First-principles data

- trigonal Co3SiGe2 (space group P-3m1): DFT-PBEsol net spin moment 0.3 μB per atom
- orthorhombic Cu2MgSiSe4 (space group Pmn21), Pt_{Si} center, sublattice concentration 1/4: DFT (r2SCAN) theoretical widest gap in the density of states around EF 0.875 eV, theoretical electronic gap between occupied and empty levels 0.103 eV
- HfTi2NbN4 (space group Cmmm), B substituting for N (next to 2 Hf, 2 Nb and 2 Ti), 1 in 16: PET-OMAD-S (machine-learned potential) substitutional energy 2.2 eV
- NiAu2 (space group C2/m), (001) surface, 6.7 Å film: DFT-PBEsol density of electronic states g(E) within roughly 0.2 eV on either side of the Fermi level 1.009 states/eV per atom, spin polarization near the Fermi level -48.01 %, largest local spin magnetic moment μ_spin 0.367 μ_B
- ZnInAlTe4 (space group I-4), Hg substituting for In, 1 in 5: r2SCAN+D3(BJ) (remark: doubtful: it includes the strain energy of another functional's geometry) substitutional energy 1.5 eV
- MgAg3ZnGa (space group P21/m), (100) surface, 14.8 Å film: DFT (r2SCAN) surface energy per unit area 1.0 J m-2
- hexagonal Al3Ti10Sb3 (space group P-62m), Vac_{Sb}⁰ center, relative to the pure elements, supercell of 32 atoms: DFT (r2SCAN) ΔEf 4.2 eV
- monoclinic Al2PN (space group Cm), (010) surface, 5.2 Å thick film: HSE06@PBE conduction band minimum below the vacuum level 3.5 eV
- cubic Mg7Sb (space group Fm-3m), Li_{Mg} center (next to 12 Mg), sublattice concentration 1/28: DFT (r2SCAN) substitutional energy 0.1 eV
- Pb5S4Te (space group Immm), (010) surface, 12.1 Å film: hybrid DFT (HSE06) conduction band minimum below the vacuum level 3.0 eV
- orthorhombic Pt5Co (space group Cmmm): DFT-PBEsol density of electronic states g(E) within roughly 0.2 eV on either side of the Fermi level 1.312 states/eV per atom, spin polarization near the Fermi level -31.07 %, G_VRH 101.5 GPa, Hill Young's modulus EH 271.1 GPa, largest local spin magnetic moment μ_spin 2.071 μ_B, Poisson's ratio from the Hill-averaged bulk and shear moduli 0.335
- trigonal In6N4PAs (space group P3m1), O_{N} center (site 3 of 4), sublattice concentration 1/12: mBEEF (remark: doubtful: it includes the strain energy of another functional's geometry) substitutional energy -2.6 eV
- monoclinic SiO2 (space group C2/m): hybrid DFT (HSE06) theoretical widest gap in the density of states around EF 7.344 eV, theoretical electronic gap between occupied and empty levels 7.344 eV [measured: SiO2 (hexagonal, P3121): band gap = 8.9 eV (direct)]
- AgSbTe2 (space group Fd-3m), (110) surface, 6.0 Å film: DFT (r2SCAN) conduction band minimum below the vacuum level 3.9 eV
- orthorhombic Al4SrBaO8 (space group Imm2), Vac_{O}⁰ center (site 1 of 3), relative to the pure elements, supercell of 28 atoms: DFT-PBEsol ΔEf 6.1 eV
- monoclinic Zn5MgS5Se (space group Cm), Vac_{S}⁰ center (site 4 of 5), relative to the pure elements, supercell of 36 atoms: hybrid DFT (HSE06) (remark: doubtful: it includes the strain energy of another functional's geometry) ΔEf 4.0 eV
- orthorhombic GaSc6YN8 (space group Pmm2), As_{N} center (site 4 of 8), sublattice concentration 1/16: hybrid DFT (HSE06) lattice parameter a 4.588 angstrom, b lattice parameter 4.604 angstrom, unit-cell parameter c 9.212 angstrom, mean distance between the dopant and its 6 nearest neighbours 2.461 angstrom, relative change in mean atomic volume 5.104 %
- rhombohedral ZnCu2PdY4 (space group R-3m), (11-20) surface, 4.9 Å thick film: hybrid DFT (HSE06) workfunction 3.2 eV
- Mg2HfPt3 (space group P-3m1), (10-10) surface, 3.9 Å film: SevenNet-l3i5 (machine-learned potential) surface energy per unit area 1.4 J m-2
- tetragonal MnTl2Cl2Br4 (space group I4/mmm), (101) surface, 5.7 Å thick film: hybrid DFT (HSE06) net spin moment 0.3 μB per atom
- orthorhombic Ga4IrCa (space group Pmma), (001) surface, 13.8 Å thick film: DFT (r2SCAN) workfunction 3.3 eV
- rhombohedral V3N2 (space group R-3c), (0001) surface, 4.7 Å thick film: hybrid DFT (HSE06) (remark: doubtful: it includes the strain energy of another functional's geometry) surface energy per unit area 2.8 J m-2
- tetragonal Ga6AuCa (space group P4/mmm): DFT (LDA) density of electronic states g(E) within roughly 0.4 eV on either side of the Fermi level 0.288 states/eV per atom
- tetragonal PdCoSi (space group P4/nmm), Ge_{Si} center, sublattice concentration 1/8: DFT (r2SCAN) density of electronic states g(E) within roughly 0.4 eV on either side of the Fermi level 0.814 states/eV per atom
- monoclinic InRbCs2I4 (space group P2/m), Br_{I} center (next to 3 Cs, 1 In and 2 Rb), sublattice concentration 1/16: DSH theoretical widest gap in the density of states around EF 4.920 eV, theoretical electronic gap between occupied and empty levels 4.920 eV
- monoclinic Ir6MoTa5 (space group Pm): DFT-PBEsol ΔEf -0.6 eV atom⁻¹
- rhombohedral Bi2AuPd3Sb6 (space group R-3), (0001) surface, 11.1 Å thick film: DFT (LDA) workfunction 4.4 eV
- monoclinic SnCoNa2O4 (space group P2/m), Pb_{Sn} center, sublattice concentration 1/4: HSE03 theoretical widest gap in the density of states around EF 2.017 eV, theoretical electronic gap between occupied and empty levels 2.017 eV, total magnetization of the cell 12 μ_B, largest local spin magnetic moment μ_spin 2.696 μ_B
- tetragonal ScLiK2Cl6 (space group I4/m), (100) surface, 13.8 Å thick film: HISS (remark: doubtful: it includes the strain energy of another functional's geometry) surface energy per unit area 0.3 J m-2
- trigonal AlGaPAs (space group P3m1): DFT (r2SCAN) ΔEf -0.6 eV atom⁻¹
- Sc4InGa3N8 (space group P3m1), neutral Sc vacancy (site 4 of 4), 48-atom cell: DFT-PBEsol total magnetization of the cell 2.999 μ_B, largest local spin magnetic moment μ_spin 0.571 μ_B
- hexagonal Al3CoNb2 (space group P63/mmc): PBEsol+SOC density of electronic states g(E) within roughly 0.4 eV on either side of the Fermi level 0.695 states/eV per atom